Computed values

| compound | space group | case | functional | remark | result |
|---|---|---|---|---|---|
| orthorhombic Ga8CuMg2 | Cmmm | - | r²SCAN | - | density of states within about 0.4 eV of the Fermi level 0.342 states/eV per atom |
| orthorhombic ZnCa2BaSe4 | Cmcm | neutral selenium-site vacancy (next to 4 Ca), 32-atom host supercell, chemical potentials taken from the elemental phases | HSE06 | doubtful: it includes the strain energy of another functional's geometry | defect formation energy 4.9 eV |
| galena (PbS) | Fm-3m | Tl substituting for Pb, 1 in 16 | PBEsol | - | reflectance at 589 nm 48.95 %; refractive index at 589 nm 4.911; extinction coefficient at 589 nm 1.882; refractive index at 193 nm 0.991; extinction coefficient at 193 nm 1.616 |
| SnLa | - | (001) thin film, approximately 13 Å thick, with Sr on the outermost La sites | PBEsol | - | mean distance to the nearest neighbour 3.127 Å; height between the outermost atoms 11.41 Å; distance from a replaced site to the nearest atom of the rest of the film 3.413 Å |
| monoclinic MoZnF6 | C2/m | - | r2SCAN+rVV10 | - | volume 13 Å³/atom |
| tetragonal GaCo3 | I4/mmm | (100) slab, 7.2-Å-thick slab | HSE06 | - | theoretical band gap 0.0 eV |
| trigonal VHfS4 | P-3m1 | - | LDA | - | density of states within about 0.4 eV of the Fermi level 0.460 states/eV per atom; spin polarisation near the Fermi level 71.68 %; largest spin moment on one atom 1.122 μB |
| AlPt2 | - | (100) thin film, approximately 11 Å thick, with Pd on the outermost Pt sites | HISS | - | density of states within about 0.2 eV of the Fermi level 0.227 states/eV per atom |
| monoclinic RhLaSb2 | C2/m | neutral lanthanum-site vacancy, 32-atom host supercell, chemical potentials taken from the elemental phases | HSE06 | doubtful: it includes the strain energy of another functional's geometry | defect formation energy 4.0 eV |
| orthorhombic KRbS | Pnma | - | HSE06 | - | theoretical widest gap near the Fermi level 3.235 eV; theoretical gap between filled and empty levels 3.235 eV |
| orthorhombic In2AlGa6Ag3La3 | F222 | - | optPBE-vdW | - | energy of formation -0.5 eV/atom |
| monoclinic Mo6Ti2CN3 | C2 | - | LDA | - | density of states within about 0.4 eV of the Fermi level 0.483 states/eV per atom |
| NbSn2S3Se3 | P3m1 | As substituting for Se (site 1 of 3), 1 in 12 | r2SCAN+D3(BJ) | - | lattice constant a 3.640 Å; lattice constant c 18.11 Å; mean distance from the doped site to its 3 nearest neighbours 2.574 Å; change in volume per atom -0.157 % |
| KAgReCl6 | P312 | - | HSE06 | doubtful | theoretical band gap 2.7 eV |
| IrCuAl2 | Cmme | - | SevenNet-l3i5 (machine-learned potential) | - | energy of formation -0.7 eV/atom |
| trigonal Pt2Sc3 | P-3m1 | (10-10) slab, 7.9-Å-thick slab | LDA | - | density of states within about 0.2 eV of the Fermi level 0.853 states/eV per atom |